A P dopant on a N site (P_N) (site 2 of 3) in chromium nitride (Cr3N2) in C2/m (1/18 substitution) was studied in r2SCAN meta-GGA (remark: doubtful), where its spin polarisation near the Fermi level equals 8.46 %, its net spin moment of the cell equals 20.69 μB and its largest spin moment on one atom equals 2.420 μB.
A (100) slab of CoPt8 intermetallic in I4/mmm (slab thickness = 4.1 Å) was studied in vdW-DF2 (remark: doubtful), where its spin polarisation near the Fermi level equals -36.23 %.
Sn substituting for Al in NiAl2O4 in Fd-3m (1 in 16) was studied in r2SCAN meta-GGA, where its spin polarisation near the Fermi level equals -100 % and its net spin moment of the cell equals 15 μB.
Within HSE06 hybrid DFT, the (110) surface of FePd3Cu in Cmcm (7.6 Å film) (remark: doubtful) is found to have a spin polarisation near the Fermi level of -13.54 %.
Within WC, calcium vanadium oxide (Ca6VO8) in I4/mmm is found to have a spin polarisation near the Fermi level of 99.60 % and a largest spin moment on one atom of 0.949 μB.
Hf4Ti15MnNb4N24 in I4mm was studied in r2SCAN meta-GGA, where its spin polarisation near the Fermi level equals -1.39 % and its largest spin moment on one atom equals 3.922 μB.
Within DFT (PBEsol), a Co dopant on a Pt site (Co_Pt) in PtAu3 intermetallic in P-6m2 (1/9 substitution) is found to have a spin polarisation near the Fermi level of -14.50 %, a net spin moment of the cell of 1.565 μB and a largest spin moment on one atom of 1.886 μB.
Within DFT (PBEsol), a (11-20) slab of CoCuAl5 intermetallic in R3m (slab thickness = 4.2 Å) (remark: doubtful) is found to have a spin polarisation near the Fermi level of -34.55 %.
Within r2SCAN meta-GGA, Sb substituting for Ni in NiO in Fm-3m (1 in 16) (remark: not the ground state) is found to have a spin polarisation near the Fermi level of -94.42 %.
A (100) slab of yttrium manganese palladium silicide (YMnPdSi2) in I-4m2 (slab thickness = 4.0 Å) was studied in HSE06 hybrid DFT (remark: doubtful), where its spin polarisation near the Fermi level equals 44.33 %.
The (110) surface of Mn4CoAl5 in P4/mmm (7.8 Å film) was studied in r2SCAN meta-GGA (remark: doubtful), where its spin polarisation near the Fermi level equals -36.89 %.
Within r2SCAN meta-GGA, Hg substituting for Au in Pd2NiAu in P4/mmm (1 in 8) (remark: doubtful: the average over energy may be far from the value at the Fermi level itself, and can even change the other way) is found to have a spin polarisation near the Fermi level of -62.33 %.